According to r2SCAN+rVV10, the reaction F* + H* → HF(g) (recombinative desorption) at an adatom and the nearest rest atom (Ge-F and Ge-H) on Si(111)-2×2 adatom surface, otherwise clean (in-plane supercell area 1.54 nm²) has a R(F-H) in the transition-state geometry, new bond of 1.19 angstrom, a d(Ge–H) at the TS (bond cleaved) of 1.79 angstrom, a d(Ge–F) at the TS (bond cleaved) of 2.08 angstrom and a minimum possible magnitude of the imaginary frequency at the saddle point of 785 cm^-1.

According to r2SCAN+rVV10, the etch step HF(g) → F (on 1 Al) + H (on 1 O), with the surface's O-Al and O-Al parted (HF splitting its H-F bond, starting over Al and O) on non-crystalline Al2O3 bearing 7.2 fluorine atoms per nm² (A_cell = 1.11 nm²) (remark: one patch of a glass that a learned potential made; the surface is metastable, as it has a lower form) has a scissile F–H bond length in the transition structure of 1.06 angstrom and a lower limit on the imaginary-mode frequency ν_i at the saddle point of 316 cm^-1.